{"formula": "(010)-oriented TiTaAl4 surface", "sg": "Cmcm, no. 63", "case": "d_slab = 12.2 Å", "xc": "DFT-HSE06", "remark": "doubtful: it includes the strain energy of another functional's geometry", "surface energy [J m⁻²]": 1.86}
{"formula": "(100)-oriented FeRhPd surface", "sg": "P4/nmm, no. 129", "case": "d_slab = 4.0 Å", "xc": "DFT-r2SCAN", "remark": "doubtful: it includes the strain energy of another functional's geometry", "surface energy [J m⁻²]": 2.05}
{"formula": "(100)-oriented Ca2Ag surface", "sg": "I4/mmm, no. 139", "case": "d_slab = 3.7 Å", "xc": "r2SCAN+SOC", "remark": "doubtful: it includes the strain energy of another functional's geometry", "surface energy [J m⁻²]": 0.75}
{"formula": "YCoAl2", "sg": "Cmcm", "case": "(001) surface, 3.5 Å film", "xc": "DFT-PBEsol", "surface energy [J m⁻²]": 1.84}
{"formula": "(100)-oriented CdSn4Se5 surface", "sg": "I4/m, no. 87", "case": "d_slab = 9.3 Å", "xc": "DFT-HSE06", "surface energy [J m⁻²]": 0.21}
{"formula": "Zr3Ti2Ag", "sg": "P4/mmm", "case": "(110) surface, 10.8 Å film", "xc": "WC", "remark": "doubtful: it includes the strain energy of another functional's geometry", "surface energy [J m⁻²]": 1.71}
{"formula": "(010)-oriented Pb3Sn2S5 surface", "sg": "C2/m, no. 12", "case": "d_slab = 8.2 Å", "xc": "DFT-HSE06", "surface energy [J m⁻²]": 0.14}
{"formula": "(100)-oriented AuSn surface", "sg": "Pnma, no. 62", "case": "d_slab = 17.3 Å", "xc": "DFT (LDA)", "remark": "doubtful: it includes the strain energy of another functional's geometry", "surface energy [J m⁻²]": 0.88}